Computed values

With HSE, we obtain for GeSi2 in #141 (at 1.5 GPa) a computed smallest direct gap of 1.060 eV. Calculations on NaScSTe in Cc with PET-MAD-S 1.6+D3(BJ) (machine-learned potential) yield a bulk modulus of 34 GPa. With r²SCAN, we obtain for ferroelectric lithium tantalate (remark: doubtful: two programs disagree under PBEsol) a mean lattice thermal conductivity at 300 K of 6.666 W/(m K), a lattice thermal conductivity across the c axis at 300 K of 5.828 W/(m K) and a mean lattice thermal conductivity at 300 K with a single isotope of each element of 6.678 W/(m K). As measured, it has a thermal conductivity of 4.4 W/(m K) (298 K) and a thermal conductivity of 4.4 W/(m K) (trigonal). With r²SCAN, we obtain for Sr4N2HI in #166 (constrained to the Ba4N2HI lattice) a mean distance to the nearest neighbour of 2.907 Å and a mean distance from the Sr site to its first shell of neighbours of 2.883 Å. Calculations on IrPt3Si8 in #221 with GGA-PBEsol yield a density of states within about 0.4 eV of the Fermi level of 0.167 states/eV per atom. With HISS, we obtain for scandium chloride in #221 a computed smallest direct gap of 5.383 eV. With HSE, we obtain for BaSrMg4In2Ga2 in #38 a volume of 27.2 Å³ per atom. Calculations on hexagonal nickel nitride ((10-10)-plane biaxial strain: -1.2%) with PET-OMAD-S (machine-learned potential) yield a lowest optical phonon at the zone centre (negative if imaginary) of 162.2 cm⁻¹. Calculations on Sr2NiCuSb2 in P-6m2 (-2.4% biaxial strain in the (0001) plane) with HISS+SOC yield a density of states within about 0.2 eV of the Fermi level of 0.181 states/eV per atom, an energy relative to the unstrained cell of 15.95 meV/atom and a mean in-plane stress, positive in tension of -4.352 GPa. Calculations on Si2CGe in #156 with r2SCAN+SOC yield a density of states within about 0.2 eV of the Fermi level of 0.183 states/eV per atom and a mean Fermi velocity of 4.712 10⁵ m/s. Calculations on Pt2NiRu5 in #139 (constrained to the Co2NiRu5 lattice) with GGA-PBEsol (remark: without LO-TO splitting) yield a highest zone-center phonon of 284 cm⁻¹. Calculations on K2In2Si3GeO12 in #1 with r2SCAN+D3(BJ) (remark: doubtful: it includes the strain energy of another functional's geometry) yield a formation energy of -2.49 eV per atom. With TASK, we obtain for nickel dioxide in #186 a computed band gap of 1.40 eV. With r2SCAN+D3(BJ), we obtain for TeSe3O8 in #6 a density of 4.732 g/cm³, a mean distance to the nearest neighbour of 1.714 Å, a lattice constant a of 4.510 Å, a lattice constant b of 5.135 Å, a lattice constant c of 7.463 Å and a β of the conventional cell of 90.55 °. With HSE, we obtain for MgHg4Te5 in I-4m2 a computed smallest direct gap of 0.454 eV. With HSE, we obtain for K2AgOI in #123 (constrained to the K2NaOI lattice) a mean distance to the nearest neighbour of 2.722 Å and a mean distance from the Ag site to its 2 nearest neighbours of 2.294 Å. Calculations on Mg2Hg2ZnS5 in #160 with PET-OMat-S (machine-learned potential) yield an elastic constant C44 of 17.61 GPa, a Poisson's ratio (Hill average) of 0.339, a longitudinal speed of sound in a polycrystal of 4.160 km/s, a transverse speed of sound in a polycrystal of 2.055 km/s and an elastic Debye temperature of 238.2 K. Calculations on Pt2AuCu3 in #123 with HSE yield a formation energy of -0.16 eV per atom. With GGA-PBEsol, we obtain for Ca4HfGe3O12 in #2 a computed smallest direct gap of 3.314 eV. With r²SCAN, we obtain for ScAgS2 in #156 (remark: without LO-TO splitting) a highest zone-center phonon of 357 cm⁻¹. Calculations on NbCo2B2 in #69 with r2SCAN+rVV10 yield a volume of 9.5 Å³ per atom. Calculations on MnNiGa in P63/mmc with PET-OMat-S (machine-learned potential) yield a lowest optical phonon at the zone centre (negative if imaginary) of 59.18 cm⁻¹. Calculations on HfSSe in #156 (at 6 GPa) with r2SCAN+D3(BJ) yield a lattice constant a of 3.604 Å, a lattice constant c of 22.49 Å, a density of 7.602 g/cm³, a mean distance to the nearest neighbour of 2.559 Å, a shortest distance from S to its first shell of neighbours of 2.507 Å and a longest distance from S to its first shell of neighbours of 2.520 Å. With r2SCAN+SOC, we obtain for TaMoIrPt in #47 a density of states within about 0.2 eV of the Fermi level of 0.462 states/eV per atom and a mean Fermi velocity of 6.489 10⁵ m/s.